First-principles data

Q: What does r2SCAN+rVV10 give for amorphous Si34.4Ca6.1O28.6N30.9 (remark: a learned potential made the glass)?
A: The glass-limit thermal conductivity at 300 K from Cahill's formula is 1.4 W/(m·K), the Cahill-Pohl minimum thermal conductivity at high temperature is 1.8 W/(m·K), the longitudinal elastic wave speed is 8.09 km/s and the transverse sound velocity is 4.62 km/s.